First-principles data

According to HISS, Sn_Si–N_i in diamond cubic silicon (total spin moment of 0 μB in the +1 charge state and 1 μB in the 0 charge state) (remark: such barriers missed their lab check, and real ones can be far lower) has a Marcus activation energy for electron capture by the defect in charge state +1 of 0.50 eV, a classical hole-capture energy barrier from the crossing of the configuration-coordinate curves, initial charge 0 of 1.36 eV and a nonradiative hole capture barrier in the Marcus approximation, charge state 0 before capture of 0.85 eV. According to DD-r²SCAN, Nb_Hf–H_i in baddeleyite-type hafnium oxide (total magnetization (μB): 0 for q = +2, 1 for q = +1, metastable minimum for q = +1) (remark: the pair isn't bound at some charges; such barriers missed their lab check, and real ones can be far lower) has a Marcus activation energy for electron capture by the defect in charge state +2 of 0.74 eV. According to DD-r²SCAN, Ti_Si–Va_Si in 4H-silicon carbide (Si_h–Si_k site pair, M(q = -1) = 3 μ_B, M(q = -2) = 2 μ_B) (remark: the same atoms are lower as another defect; the spin is unsure; the carrier moves to other atoms on the way, and a lower barrier may exist; such barriers missed their lab check, and real ones can be far lower) has a Marcus activation energy for electron capture by the defect in charge state -1 of 0.50 eV. At the hybrid DFT (HSE06) level, the point defect Ir_Zr in monoclinic zirconia (total spin moment of 4 μB in the +3 charge state and 3 μB in the +2 charge state) (remark: the spin is unsure; the host also self-traps holes; from an extrapolated curve; such barriers missed their lab check, and real ones can be far lower) shows a nonradiative hole capture barrier in the Marcus approximation, charge state +2 before capture of 0.15 eV. At the hybrid DFT (HSE06) level, Be on Ga's site next to a vacancy of Ga in wurtzite GaN in P63mc (net spin 2 μB at charge 0 and 3 μB at charge -1) (remark: the same atoms are lower as another defect; may be a broken-symmetry spin state; the spin is unsure; the carrier changes its orbital on the way; such barriers missed their lab check, and real ones can be far lower) shows a nonradiative hole capture barrier in the Marcus approximation, charge state -1 before capture of 0.15 eV.